La₈Ge₅Se (I-4, No. 82) by DFT (r2SCAN) (remark: the magnetic order is undecided) → net magnetic moment μ 0.12 Bohr magnetons per atom
Ag₃PS₄ (Pmn2₁, No. 31) by hybrid DFT (HSE06) → net magnetic moment μ 0.00 Bohr magnetons per atom
GaB31N32 (Imm2) by HSE06+D3 → net magnetic moment μ 0.00 Bohr magnetons per atom
Ba₄In₆O₁₃ (Iba2, No. 45) by hybrid DFT (HSE06) → net magnetic moment μ 0.00 Bohr magnetons per atom
Lu₈Y₇CrO₂₄ (P-3m1, No. 164) by r²SCAN0 → net magnetic moment μ 0.07 Bohr magnetons per atom
NiAs-type NiS by DFT (r2SCAN) → net magnetic moment μ 0.00 Bohr magnetons per atom
Ti8Pb (I4/mmm) by DFT (r2SCAN) (remark: the magnetic order is undecided) → net magnetic moment μ 0.00 Bohr magnetons per atom
zinc-blende CoO (F-43m, No. 216) by r²SCAN+U → net magnetic moment μ 0.00 Bohr magnetons per atom